rev-vdW-DF2 predicts that the reaction Rh(cod)(Cp)* → Rh(cyclo[CCHCHCHCH])(cod)* + H* on Rh(111) precovered with 7.6 O per nm² (1.57 nm² cell, cod: 1,5-cyclooctadiene) (remark: the layer has a lower arrangement that the search missed; the layer rearranges into a higher form than its reference, and a lower one may exist; the search may have missed a lower arrangement of the layer) has a breaking C-H bond distance at the TS of 1.64 Å, an absolute value of the transition-state imaginary frequency, frozen slab of 871 1/cm, a net atomic Bader charges summed over the adsorbate in the transition state of 0.46 e and a zero-point energy correction to the forward activation energy of -0.17 eV.

rev-vdW-DF2 gives the elementary step Ir(CH₂CHCH₂)₃* → Ir(CH₂CHCH₂)₂(CH₂CHCH)* + H* on O-covered Ir(211) with 7.7 preadsorbed O atoms per nm² (surface cell area 1.82 nm²) a breaking C-H bond distance at the TS of 1.50 Å, an absolute value of the transition-state imaginary frequency, frozen slab of 739 1/cm, a net atomic Bader charges summed over the adsorbate in the transition state of 0.26 e and a zero-point energy correction to the forward activation energy of -0.15 eV.